Within r2SCAN ΔSCF on r2SCAN+rVV10 geometries, a surface Zn atom (bonded to 3 O, and to Br of the adsorbate; 1.1 Å below the adsorbate-free surface's top heavy atom; one of 2 alike) beside the adsorbed product of the step O-H* + SnBr4 → O-SnBr3* + HBr on hydroxylated (0001) surface of wurtzite ZnO with 5.6 bridging OH groups per nm² (areal coverage of 0.92 per square nanometer) (remark: its lab check passed, but had no case like this; the slab has an unscreened polarization field; the slab's own field lowers the top's lines by roughly 0.2 eV against the substrate's; the product may have lower forms) is found to have a XPS chemical shift of Zn 2p3/2 from the substrate component of 0.46 eV and a Zn 2p3/2 XPS shift due to initial-state effects, measured from the substrate's own peak of 0.29 eV.